CrAu4 [I4/m, No. 87] | DFT (r2SCAN) (remark: not the ground state) | cell volume per atom: 17.1 Å³ per atom
Zr4CN3 [Cmmm, No. 65] | vdW-DF3-opt2 | cell volume per atom: 12.2 Å³ per atom
YScO3 [Imma, No. 74], at 15 GPa | DFT-PBEsol | cell volume per atom: 11.4 Å³ per atom
Au3Al [R-3m] | DFT (r2SCAN) | cell volume per atom: 17.3 Å³ per atom
MgHg3S2Te2 [R3m], +2% biaxial strain in the (0001) plane | PBEsol+D3(BJ) | cell volume per atom: 29.1 Å³ per atom
VCo3Al2 [P4/mmm, No. 123] | SevenNet-0 (machine-learned potential) | cell volume per atom: 11.8 Å³ per atom
Zr2Cd3 [P4/nmm] | hybrid DFT (HSE06) | cell volume per atom: 21.6 Å³ per atom
Hf2ZrPtS8 [C2/m, No. 12] | hybrid DFT (HSE06) | cell volume per atom: 22.3 Å³ per atom
SrThBr6 [R-3, No. 148], +1% biaxial strain in the (0001) plane | DFT-PBEsol | cell volume per atom: 37.0 Å³ per atom
BeHgZn2S4 [R3m, No. 160], +0.75% uniaxial strain along [1-100] | DFT (r2SCAN) | cell volume per atom: 19.7 Å³ per atom
Tl2SnTe [I-42d, No. 122] | DFT (LDA) | cell volume per atom: 37.5 Å³ per atom
In7Sn2 [P-31m, No. 162] | AM05 | cell volume per atom: 25.8 Å³ per atom